Computed values

Sc2TiAs3 (space group I4/mmm)
functional: PET-OMat-S (machine-learned potential)
polycrystalline shear modulus in the Voigt-Reuss-Hill approximation: 53.14 GPa
aggregate Young's modulus Y (VRH): 133.7 GPa
second-order elastic constant C11: 159.5 GPa
second-order elastic constant C12: 85.69 GPa
second-order elastic constant C13: 29.55 GPa
second-order elastic constant C33: 220.2 GPa

YInOS2 (space group P4/nmm)
functional: PBEsol
polycrystalline shear modulus in the Voigt-Reuss-Hill approximation: 38.92 GPa
aggregate Young's modulus Y (VRH): 101.2 GPa
second-order elastic constant C11: 150.9 GPa
second-order elastic constant C12: 55.42 GPa
second-order elastic constant C13: 51.56 GPa

CrCo3 (space group I4/mmm)
functional: MEAM (force field)
polycrystalline shear modulus in the Voigt-Reuss-Hill approximation: 63.60 GPa
aggregate Young's modulus Y (VRH): 172.0 GPa
second-order elastic constant C11: 263.5 GPa
second-order elastic constant C12: 156.1 GPa
second-order elastic constant C13: 162.1 GPa
second-order elastic constant C33: 257.3 GPa

Ag4InBi (space group F-43m, cubic)
functional: HSE06
remark: doubtful
polycrystalline shear modulus in the Voigt-Reuss-Hill approximation: 14.07 GPa
aggregate Young's modulus Y (VRH): 39.52 GPa
second-order elastic constant C11: 84.64 GPa
second-order elastic constant C44: 15.82 GPa
Poisson's ratio from the Hill-averaged bulk and shear moduli: 0.404
longitudinal sound speed in the polycrystalline material: 2.981 km/s